{"formula": "SnSiO4", "sg": "Cc", "case": "+4.5% shear strain between [001] and [010]", "xc": "PET-MAD-S 1.6 (machine-learned potential)", "energy relative to the unstrained cell [meV/atom]": 2.230, "shear stress [GPa]": 0.786}
{"formula": "GdPdSn", "sg": "P-62m, #189", "xc": "MACE-MPA-0 (machine-learned potential)", "energy of formation [eV per atom]": -0.94}
{"formula": "HfMn2Ni9", "sg": "P4/mmm, #123", "case": "[100] axis strained by +1.5%, remaining dimensions unchanged", "xc": "r2SCAN+rVV10", "density of states within about 0.4 eV of the Fermi level [states/eV per atom]": 0.599, "spin polarisation near the Fermi level [%]": -27.92, "largest spin moment on one atom [μB]": 3.726}
{"formula": "GaAl4BAs6", "sg": "P3m1, #156", "xc": "PET-MAD-S 1.6 (machine-learned potential)", "energy of formation [eV per atom]": -0.39}
{"formula": "MoNi3", "sg": "P63/mmc", "xc": "DFT-LDA", "density of states within about 0.2 eV of the Fermi level [states/eV per atom]": 1.057}
{"formula": "WRuNi2Ge2", "sg": "P4mm", "xc": "HISS", "net moment [μB per atom]": 0.33}
{"formula": "LiS", "sg": "P63/mmc", "case": "+4.5% biaxial strain in the (0001) plane", "xc": "PET-OMat-S (machine-learned potential)", "energy relative to the unstrained cell [meV/atom]": 17.21, "mean in-plane stress, positive in tension [GPa]": 3.564}
{"formula": "Ba2Sr4N3H3", "sg": "C2/m, #12", "case": "biaxially strained by +1.5% in the (010) plane, cell otherwise fixed", "xc": "DFT (PBEsol)", "remark": "doubtful", "hole mass (harmonic mean over directions) [m_e]": 1.648}
{"formula": "Cs2Cd2AsBi", "sg": "P4mm", "xc": "DFT (r2SCAN)", "volume [Å³ per atom]": 35.5}
{"formula": "W10O29", "sg": "P2/m", "xc": "hybrid DFT (HSE06)", "remark": "doubtful: the cell isn't fully relaxed", "density of states within about 0.4 eV of the Fermi level [states/eV per atom]": 0.087}
{"formula": "Nb5W4Co", "sg": "P4/mmm", "xc": "BEEF-vdW", "reflectance at 589 nm [%]": 60.76, "refractive index at 589 nm": 3.070, "extinction coefficient at 589 nm": 3.838, "refractive index at 193 nm": 0.965, "extinction coefficient at 193 nm": 3.006}
{"formula": "WPdSi", "sg": "Pnma, #62", "xc": "vdW-DF3-opt1", "energy of formation [eV per atom]": -0.19}
{"formula": "Ti3Te2Se", "sg": "C2/m, #12", "xc": "rev-vdW-DF2", "volume [Å³ per atom]": 21.3}
{"formula": "In4AlP3As2", "sg": "Imm2, #44", "xc": "DFT-LDA", "hole mass (harmonic mean over directions) [m_e]": 0.315}
{"formula": "VCd3", "sg": "Pm-3m, #221", "case": "lattice parameters set to NbCd3 values", "xc": "PBEsol+DMFT", "largest lasting moment of a d shell in the paramagnet [μB]": 3.851, "largest instantaneous moment of a d shell [μB]": 3.998}
{"formula": "CrV2NbN4", "sg": "R3m, #160", "xc": "OFR2", "remark": "doubtful: it includes the strain energy of another functional's geometry", "energy of formation [eV per atom]": -1.08}
{"formula": "Pb2CdSSe2", "sg": "I4mm", "case": "+1.6% biaxial strain in the (001) plane, other dimensions held", "xc": "DFT (r2SCAN)", "mean distance to the nearest neighbour [Å]": 2.780, "shortest distance from Pb to its first shell of neighbours [Å]": 2.865, "longest distance from Pb to its first shell of neighbours [Å]": 3.292}
{"formula": "Ca2PdAu3Ga2", "sg": "P3m1, #156", "xc": "DFT (PBEsol)", "energy of formation [eV per atom]": -0.64}
{"formula": "Ti3Ga", "sg": "I4/mmm, #139", "xc": "DFT (r2SCAN)", "density [g/cm³]": 5.451, "mean distance to the nearest neighbour [Å]": 2.757, "lattice constant a [Å]": 3.899, "lattice constant c [Å]": 8.548, "mean distance from the Ga site to its 12 nearest neighbours [Å]": 2.848}
{"formula": "Co2Ir3Al4", "sg": "Pmmm, #47", "case": "UUD spin structure", "xc": "DFT (PBEsol)", "net moment [μB per atom]": 0.14}
{"formula": "C6H4F4I2N2", "sg": "P-1, #2", "xc": "rVV10", "energy of formation [eV per atom]": -0.49}
{"formula": "CH3F2NOS", "sg": "P-1", "case": "at 2 GPa", "xc": "r2SCAN+D4", "calculated smallest direct gap [eV]": 5.831}
{"formula": "Ag3AuZn", "sg": "C2/c, #15", "xc": "DFT (PBEsol)", "density of states within about 0.2 eV of the Fermi level [states/eV per atom]": 0.290}
{"formula": "U3O8", "sg": "P-62m, #189", "case": "initial space group Amm2", "xc": "MACE-MPA-0 (machine-learned potential)", "energy relative to the Cmmm structure [meV/atom]": -0.47}
{"formula": "Ca2SiO4", "sg": "I4/mmm, #139", "case": "at 16 GPa", "xc": "DFT (PBEsol)", "shear modulus (Hill average) [GPa]": 130.2, "Young's modulus (Hill average) [GPa]": 330.5, "elastic constant C11 [GPa]": 401.4, "elastic constant C12 [GPa]": 144.1, "elastic constant C13 [GPa]": 154.9, "experimental value": "Ca2SiO4 (phase not stated) at ambient pressure: Young's modulus = 140 GPa"}
{"formula": "Cu4Ge2Se3S3", "sg": "Pm", "xc": "SCAN", "remark": "doubtful: it includes the strain energy of another functional's geometry", "energy of formation [eV per atom]": -0.21}
{"formula": "Ca4TiN4", "sg": "P-1", "case": "-3% uniaxial strain along [001]", "xc": "DFT (PBEsol)", "hole mass (harmonic mean over directions) [m_e]": 1.330, "energy relative to the unstrained cell [meV/atom]": 3.439, "uniaxial stress, positive in tension [GPa]": -2.143}
{"formula": "Cu3AsS4", "sg": "P-43m, #215", "case": "+1% axial strain in the [001] direction", "xc": "MACE-MPA-0 (machine-learned potential)", "energy relative to the unstrained cell [meV/atom]": 0.209, "uniaxial stress, positive in tension [GPa]": 0.362}
{"formula": "Cr2Rh3", "sg": "I4/mmm, #139", "case": "[110], [001] shear strain component = +4.5%", "xc": "MACE-MPA-0 (machine-learned potential)", "energy relative to the unstrained cell [meV/atom]": 11.33, "shear stress [GPa]": 5.922}
{"formula": "Ag3Zn2F7", "sg": "I4/mmm", "case": "at 8 GPa", "xc": "DFT (r2SCAN)", "mean electron mass [electron masses]": 0.43}
{"formula": "Sc4CoAu2Ga", "sg": "R-3m, #166", "xc": "hybrid DFT (HSE06)", "bulk modulus [GPa]": 107}
{"formula": "SrNi2Ga5", "sg": "Immm", "xc": "DFT (PBEsol)", "volume [Å³ per atom]": 16.8}